Formula & Symmetry & Case & Theory & Remark & Result \\
\hline
MoZrSe$_4$ & - & free-standing 2D crystal, lattice fixed to that of MoReSe$_4$ & GGA-PBE & - & electronic density of states near the Fermi level (within about 0.2 eV) 0.658 states/eV per atom \\
ordered WS$_{1.5}$Se$_{0.5}$ & P3m1 & under 4.5 GPa pressure & PBE+D3(BJ) & without LO-TO splitting & ω$_{max}$(Γ) 443 cm-1 \\